First-principles data

According to GGA-PBEsol, a single Al adatom on Mo(100) (remark: the same calculation in r2SCAN+rVV10 missed its lab check on metal adatoms) has an adsorption energy from the free atom (negative if bound) of -5.109 eV.